tetragonal Ag2MnF6 [P4_2/mnm]; r²SCAN+U; largest atomic moment: 2.64 μB; magnetisation: 0.27 T; lead of parallel spins over the best other order: 1 meV per magnetic atom